First-principles data

With DFT-PBE, we obtain for WVO4 (Cmmm) a ρ of 7.598 g/cm^3, an average nearest-neighbor distance of 1.968 Å, a lattice parameter a of 6.646 Å, a unit cell dimension b of 6.855 Å, a c of 2.867 Å and an average V-site bond length (6 nearest neighbors) of 1.998 Å.
With DFT-PBEsol, we obtain for InGa3P4 (Cm) a ρ of 4.351 g/cm^3, an average nearest-neighbor distance of 2.376 Å, a lattice parameter a of 14.56 Å, a unit cell dimension b of 3.907 Å, a c of 6.781 Å and a conventional unit-cell parameter β of 117.6 °.
With DFT-PBEsol, we obtain for H2TeO3 (P1) (pressurized to 5 GPa) a ρ of 5.243 g/cm^3, an average nearest-neighbor distance of 1.248 Å and a relative change in volume ΔV/V_0 of -14.62 %. As measured, H2TeO3 (phase not stated) at ambient pressure has a density of 3 g/cm³ (298 K).
Calculations on HfZrF8 (P2) with PBE+D3(BJ) yield a ρ of 5.561 g/cm^3, an average nearest-neighbor distance of 2.123 Å, a lattice parameter a of 4.998 Å, a unit cell dimension b of 4.986 Å, a c of 5.630 Å and a conventional unit-cell parameter β of 116.2 °.
With DFT-PBE, we obtain for Tl (P63/mmc) (at 3 GPa) a ρ of 11.91 g/cm^3 and a relative change in volume ΔV/V_0 of -8.375 %. In the lab, Tl (α, hexagonal, P63/mmc) at ambient pressure shows a density of 11.85 g/cm³ (293 K).
Calculations on HfSiO4 (C2) with DFT-PBEsol yield a ρ of 3.264 g/cm^3, an average nearest-neighbor distance of 1.698 Å, a lattice parameter a of 5.810 Å, a unit cell dimension b of 10.06 Å, a c of 9.415 Å and a conventional unit-cell parameter β of 90.00 °. In experiments on HfSiO4 (hafnon, zircon type, I41/amd), the density is 7 g/cm³.
With DFT-PBE, we obtain for Pb2SnTiO6 (P4/mmm) a ρ of 8.459 g/cm^3, an average nearest-neighbor distance of 2.156 Å, a lattice parameter a of 4.060 Å, a c of 8.061 Å and an average Sn-site bond length (6 nearest neighbors) of 2.051 Å.
Calculations on Cd4SSe3 (P2/m) (at 6 GPa) with rev-vdW-DF2 yield a ρ of 7.151 g/cm^3, an average nearest-neighbor distance of 2.715 Å and an average Cd-site bond length (5 nearest neighbors) of 2.744 Å.
With DFT-PBEsol, we obtain for Nd2Ti2O5Se (P4/mmm) a ρ of 6.529 g/cm^3, an average nearest-neighbor distance of 2.156 Å, a lattice parameter a of 3.937 Å, a c of 8.911 Å and a mean distance between the Nd site and its first-shell neighbors of 2.744 Å.
Calculations on rock-salt indium(III) nitride with DFT-PBE yield a ρ of 8.199 g/cm^3, an average nearest-neighbor distance of 2.354 Å, a lattice parameter a of 4.708 Å and an average In-site bond length (6 nearest neighbors) of 2.354 Å. As measured, InN (wurtzite, P63mc) has a density of 6810 kg/m³ (300 K).
With DFT-PBEsol, we obtain for rutile cupric fluoride (P42/mnm) a ρ of 5.022 g/cm^3, an average nearest-neighbor distance of 1.934 Å, a lattice parameter a of 4.585 Å, a c of 3.194 Å and an average Cu-site bond length (6 nearest neighbors) of 2.021 Å. Experiment gives CuF2 (P21/c) a density of 4.85 g/cm³.
Calculations on Zr3HfO8 (Pmm2) with DFT (LDA) yield a ρ of 7.471 g/cm^3, an average nearest-neighbor distance of 2.067 Å, a lattice parameter a of 3.554 Å, a unit cell dimension b of 7.107 Å, a c of 5.105 Å and an average Hf-site bond length (4 nearest neighbors) of 2.058 Å.
Calculations on PdCo2B (Pnma) with DFT-PBEsol yield a ρ of 9.660 g/cm^3, an average nearest-neighbor distance of 2.074 Å, a lattice parameter a of 5.463 Å, a unit cell dimension b of 6.713 Å, a c of 4.408 Å and an average Pd-site bond length (2 nearest neighbors) of 2.191 Å.
Calculations on TaGe (F-43m) with DFT-PBE yield a ρ of 8.409 g/cm^3, an average nearest-neighbor distance of 2.534 Å, a lattice parameter a of 5.851 Å and an average Ta-site bond length (4 nearest neighbors) of 2.534 Å.
Calculations on NbSi7C8 (P3m1) with DFT-PBE yield a ρ of 3.643 g/cm^3, an average nearest-neighbor distance of 1.911 Å, a lattice parameter a of 3.124 Å, a c of 20.80 Å and an average Nb-site bond length (4 nearest neighbors) of 2.078 Å.
Calculations on RuCuNi (P3m1) with DFT-PBE yield a ρ of 9.939 g/cm^3, an average nearest-neighbor distance of 2.538 Å, a lattice parameter a of 2.614 Å, a c of 6.307 Å and an average Cu-site bond length (12 nearest neighbors) of 2.614 Å.
With DFT-PBEsol, we obtain for cubic gallium(III) nitride ((110) biaxial strain, ε = +2.4%) a ρ of 5.905 g/cm^3, an average nearest-neighbor distance of 1.960 Å, a shortest center-to-vertex distance in the Ga coordination polyhedron of 1.960 Å, a maximum first-shell bond length around gallium of 1.982 Å and a strain perpendicular to the (110) plane of -1.202 %. In the lab, unstrained GaN (zinc blende, F-43m) shows a density of 6.02 g/cm³ (300 K, X-ray density).
Calculations on Y2In3BP6 (Cm) with DFT-PBE yield a ρ of 4.135 g/cm^3, an average nearest-neighbor distance of 2.411 Å, a lattice parameter a of 14.56 Å, a unit cell dimension b of 4.089 Å, a c of 9.772 Å and a conventional unit-cell parameter β of 97.09 °.
Calculations on strontium yttrium niobate (Sr2YNbO6) (P4/mmm) with DFT-PBEsol yield a ρ of 5.205 g/cm^3, an average nearest-neighbor distance of 2.178 Å, a lattice parameter a of 4.174 Å, a c of 8.295 Å and an average Y-site bond length (6 nearest neighbors) of 2.139 Å.
With r2SCAN+D3(BJ), we obtain for arsenic monosulfide (AsS) (P63mc) a ρ of 3.650 g/cm^3, an average nearest-neighbor distance of 2.220 Å, a lattice parameter a of 4.684 Å, a c of 5.123 Å and a min. NN distance for As of 2.220 Å. Experimentally, AsS (α realgar, P21/c) has a density of 3.506 g/cm³ (listed as specific gravity).
Calculations on CdSnS2 (P4mm) with rev-vdW-DF2 yield a ρ of 5.017 g/cm^3, an average nearest-neighbor distance of 2.644 Å, a lattice parameter a of 5.033 Å, a c of 3.857 Å and an average S-site bond length (4 nearest neighbors) of 2.703 Å.
With DFT-PBEsol, we obtain for Cd3Mg3S5Se (Cm) a ρ of 3.709 g/cm^3, an average nearest-neighbor distance of 2.477 Å, a lattice parameter a of 20.05 Å, a unit cell dimension b of 4.109 Å, a c of 7.110 Å and a conventional unit-cell parameter β of 96.75 °.
Calculations on TiSnS4 (P-3m1) with PBE+D3(BJ) yield a ρ of 3.995 g/cm^3, an average nearest-neighbor distance of 2.497 Å, a lattice parameter a of 3.531 Å, a c of 11.35 Å and an average Ti-site bond length (6 nearest neighbors) of 2.449 Å.
Calculations on In2B3NAs4 (R3m) with DFT-PBEsol yield a ρ of 6.025 g/cm^3, an average nearest-neighbor distance of 2.160 Å, a lattice parameter a of 3.049 Å, a c of 59.14 Å and a mean distance between the B site and its first-shell neighbors of 1.906 Å.
With DFT-PBE, we obtain for ZrWMoC2 (R3m) a ρ of 10.12 g/cm^3, an average nearest-neighbor distance of 2.162 Å, a lattice parameter a of 3.181 Å, a c of 22.19 Å and an average Zr-site bond length (3 nearest neighbors) of 2.265 Å.
Calculations on PbGeO4 (Cmmm) with DFT-PBE yield a ρ of 7.821 g/cm^3, an average nearest-neighbor distance of 1.972 Å, a lattice parameter a of 6.707 Å, a unit cell dimension b of 6.851 Å, a c of 3.178 Å and an average Pb-site bond length (6 nearest neighbors) of 2.178 Å.
With DFT-PBEsol, we obtain for Zr2HfCN2 (I4/mmm) a ρ of 9.282 g/cm^3, an average nearest-neighbor distance of 2.276 Å, a lattice parameter a of 3.231 Å, a c of 13.74 Å and an average Zr-site bond length (6 nearest neighbors) of 2.288 Å.
With DFT (r2SCAN), we obtain for TaNbP2 (P1) a ρ of 8.801 g/cm^3, an average nearest-neighbor distance of 2.532 Å, a lattice parameter a of 4.708 Å, a unit cell dimension b of 6.181 Å and a c of 7.443 Å.
With DFT-PBEsol, we obtain for LaNaO2 (R-3m) a ρ of 4.064 g/cm^3, an average nearest-neighbor distance of 2.217 Å, a lattice parameter a of 3.743 Å, a c of 19.59 Å and an average Na-site bond length (2 nearest neighbors) of 2.145 Å.
Calculations on Na4H3F (Pm-3m) (uniaxially strained by -1% along [110]) with DFT-PBEsol yield a ρ of 1.782 g/cm^3, an average nearest-neighbor distance of 2.363 Å, a shortest center-to-vertex distance in the H coordination polyhedron of 2.363 Å, a maximum first-shell bond length around hydrogen of 2.378 Å and a ⟨ε_⊥⟩ of 0.196 %.
Calculations on bismuth selenochloride (BiSeCl) (Pnma) (pressurized to 4.5 GPa) with DFT-PBE yield a ρ of 6.830 g/cm^3, an average nearest-neighbor distance of 2.836 Å, a shortest center-to-vertex distance in the Bi coordination polyhedron of 2.790 Å, a maximum first-shell bond length around bismuth of 3.030 Å and a relative change in volume ΔV/V_0 of -24.78 %.
Calculations on niobium ditelluride (NbTe2) (P63/mmc) with PBE+D3(BJ) yield a ρ of 7.732 g/cm^3, an average nearest-neighbor distance of 2.784 Å, a lattice parameter a of 3.638 Å, a c of 13.04 Å and an average Te-site bond length (3 nearest neighbors) of 2.784 Å. Measurements on NbTe2 (C2/m) find a density of 7.62 g/cm³.